Computed values

Formula; Symmetry; System; Method; Remark; Electron effective mass [m0]
HgAgCuSiS4; Pc; -; r2SCAN; -; 0.19
HgPb2S2I2; C2/m; -; r²SCAN+SOC; -; 0.53
HgZn2S3; Cmc2_1; -; rev-vdW-DF2; -; 0.11
NaGeP; P6_3mc; -; r2SCAN; -; 0.28
LaRb3Cl6; C2/m; -; TM; -; 0.53
In5GaP6; C2; -; r2SCAN; -; 0.08
CdK2GeSe4; I-42m; -; HSE06; -; 0.47
InCuMg2S4; I-42m; -; HSEsol; -; 0.22
PdSe6I2; P-1; freestanding sheet, N = 2 layers; rVV10; -; 2.17
MoWTa2O11; R3m; -; HLE17; -; 0.81
CdBa2Sb2; Cmc2_1; -; r²SCAN+SOC; -; 0.20
Y2Li2I5Br3; Cm; -; LDA; doubtful; 0.98
SnTiHfS6; Cm; -; r2SCAN; -; 0.70
Al4ZnMgO8; Amm2; -; LDA; -; 0.38
K2SiF2Br2Cl2; Fmmm; -; MVS; -; 0.64
Ba2SO5; C2; -; r2SCAN; doubtful: two programs disagree under PBEsol; 1.34
Cr2Se2ClI; Pmm2; -; HSE06; doubtful; 0.62
AlGa2B2P5; Cm; -; PBEsol; -; 0.35
LaTlI; P-3m1; -; r²SCAN+rVV10+SOC; -; 0.75
Ca2RbCsAs2; P4mm; -; AM05; -; 0.22
Ga3TlS4; I422; -; PBEsol; doubtful: the gap is so narrow that the bands may be inverted; 0.35
Zn2Cd2Se3Te; R3m; -; vdW-DF3-opt2; doubtful: the gap is so narrow that the bands may be inverted; 0.05
ZnCdSi2As4; I-4; -; LDA+U; -; 0.08
HgZn3Se4; P3m1; -; N12; doubtful: the gap is so narrow that the bands may be inverted; 0.05